Calculated properties

Crystal  Space group  Functional  Remark  Mean distance between the gold site and the 6 closest atoms [angstrom]
monoclinic BiAuBaS3  P2_1/m  r²SCAN  -  2.861
cubic ZnAu2O4  Fd-3m  r²SCAN  doubtful  2.208
monoclinic BiAu2LaS4  P2/m  r²SCAN  -  2.896
monoclinic ZrBi3AuNa2S8  C2/m  HSE  -  2.907
LiAuBi2Se4  P2/m  r²SCAN  -  2.864